At the r2SCAN meta-GGA level, ordered Hf₀.₅Ti₀.₅CoIrGa in No. 115 shows an Ir 5d electron count per atom (filled states) of 8.0, an occupied Ir 5d band center relative to the Fermi level of -3.41 eV, a Ga 4s electron count per atom (filled states) of 1.1, an occupied Ga 4s band center relative to the Fermi level of -7.83 eV, a Ga 4p electron count per atom (filled states) of 2.6 and an occupied Ga 4p band center relative to the Fermi level of -3.98 eV.